Calculated properties

Formula, Symmetry, System, Theory, Remark, Defect formation energy [eV]
silver indium ditelluride (AgInTe2), P-4m2, "neutral Te vacancy, vs. pure elements, 32 atoms/cell", r2SCAN+D4, -, 2.21
Al8Ge, I4/mmm, "neutral antisite Ge on the Al sublattice (next to 11 Al and 1 Ge), 27-site supercell, μ_Ge at the Ge-rich limit", MACE-MPA-0 (machine-learned potential), -, 0.37
Sc5O2, P-1, "neutral Sc vacancy (site 3 of 3), 28-atom cell, Sc-rich", HSE06 hybrid DFT, doubtful: it includes the strain energy of another functional's geometry, 1.86
MoW3S6Se2, P-6m2, "neutral S vacancy (site 3 of 3), vs. pure elements, 36 atoms/cell", r2SCAN+rVV10, -, 3.38
Al5NAs4, Cm, "neutral Al vacancy (site 5 of 5), 50-atom cell, from the pure elements", PET-OMAD-S (machine-learned potential), -, 2.20
ZrRh5P, P4/mmm, "neutral Rh vacancy (12-fold site), 28-atom cell, from the pure elements", PET-MAD-S 1.6 (machine-learned potential), -, 1.51
Al6IrSi2, P31m, "neutral antisite Ir on the Al sublattice (4-fold site), vs. pure elements, 27 atoms/cell", LAK, doubtful: it includes the strain energy of another functional's geometry, -0.74
MoTiBa2O6, Fm-3m, "neutral Ti vacancy, vs. pure elements, 40 atoms/cell", DFT (PBEsol), -, 5.44
Cd6SSe5, Cmmm, "neutral H interstitial, vs. pure elements, 24 atoms/cell", PET-MAD-S 1.6 (machine-learned potential), -, 0.60
Zn2CuPd, P4/mmm, "neutral antisite Cu on the Zn sublattice, vs. pure elements, 32 atoms/cell", DFT (PBEsol), -, 0.30
Al5Ni4Nb, P4/mmm, "neutral Ni vacancy (site 1 of 2), vs. pure elements, 40 atoms/cell", DFT (PBEsol), -, 1.20
Cu2Co3, Cm, "neutral N interstitial, 30-site supercell, μ_Cu at the Cu-rich limit", BEEF-vdW, doubtful: it includes the strain energy of another functional's geometry, 0.91
Ti2Zr3Hf3N8, Cm, "neutral N self-interstitial, vs. pure elements, 48 atoms/cell", OFR2, doubtful: it includes the strain energy of another functional's geometry, 2.47
Ga4BAs4Sb, R3m, "neutral B vacancy, vs. pure elements, 40 atoms/cell", r2SCAN meta-GGA, -, 0.14
Pt2Sn2S3Se5, P3m1, "neutral Pt vacancy (next to 6 Se), vs. pure elements, 48 atoms/cell", MS-PBEl, doubtful: it includes the strain energy of another functional's geometry, 3.67
ordered Mg0.5Zn0.5Pd, I4/mmm, "neutral antisite Pd on the Zn sublattice, vs. pure elements, 32 atoms/cell", PET-OMAD-S (machine-learned potential), -, 0.46
Ir3Cr, Pmmn, "neutral Ir vacancy (site 1 of 2), 32-site supercell, μ_Cr at the Cr-rich limit", DFT (PBEsol), -, 2.15
TaZr2HfSe8, C2/m, "neutral Se vacancy (site 1 of 4), vs. pure elements, 24 atoms/cell", rVV10, -, 3.55
ordered Cd0.75Zn0.25S, P3m1, "neutral S vacancy (site 2 of 8), vs. pure elements, 48 atoms/cell", r2SCAN+D3(BJ)-ATM, -, 2.87
portlandite CaH2O2, -, "neutral O self-interstitial, vs. pure elements, 45 atoms/cell", optB88-vdW, doubtful: it includes the strain energy of another functional's geometry, 0.85
As5Te7I, P1, "neutral As vacancy (site 4 of 5), 26-atom cell, from the pure elements", PBEsol+D3(BJ), doubtful: it includes the strain energy of another functional's geometry, 2.19
AgPd2Y5, Fmmm, "neutral Pd vacancy, vs. pure elements, 32 atoms/cell", DFT (PBEsol), -, 2.55
LaYNi4Ga2, P-6m2, "neutral Ga interstitial, 32-atom cell, from the pure elements", DFT (PBEsol), -, 0.32
Ba2Ag4InSn3, P-4m2, "neutral Ag vacancy (site 2 of 3), 30-atom cell, from the pure elements", optB88-vdW, doubtful: it includes the strain energy of another functional's geometry, 0.63
Ga6In2Se7S, P3m1, "neutral antisite Ga on the In sublattice (site 1 of 2), vs. pure elements, 48 atoms/cell", PET-OMat-S+D3(BJ) (machine-learned potential), -, -0.31
Mo3WS3Te5, Pm, "neutral antisite S on the Te sublattice (site 2 of 5), vs. pure elements, 24 atoms/cell", SCAN+rVV10, doubtful: it includes the strain energy of another functional's geometry, -0.91
Sn2Si6C7Ge, R3m, "neutral antisite Ge on the C sublattice (site 7 of 7), vs. pure elements, 48 atoms/cell", PET-OMat-S (machine-learned potential), -, 1.42
Sn4Ge4SeTe7, P1, "neutral antisite Sn on the Te sublattice (site 6 of 7), vs. pure elements, 32 atoms/cell", PET-MAD-S 1.6 (machine-learned potential), -, 1.34
SnInSe3, P-1, "neutral Se vacancy (next to 2 In and 1 Sn), vs. pure elements, 30 atoms/cell", DFT (PBEsol), -, 1.02
Ga6InP2As5, Imm2, "neutral Cu interstitial, vs. pure elements, 28 atoms/cell", DFT (PBEsol), -, 1.81
SnSi5C4Ge2, Pm, "neutral Si vacancy (site 3 of 5), vs. pure elements, 24 atoms/cell", vdW-DF-cx, doubtful: it includes the strain energy of another functional's geometry, -1.09
lead zirconium oxide (PbZrO3), P2_1/c, "neutral O vacancy (next to 3 Zr), vs. pure elements, 40 atoms/cell", MS-B86bl, doubtful: it includes the strain energy of another functional's geometry, 5.76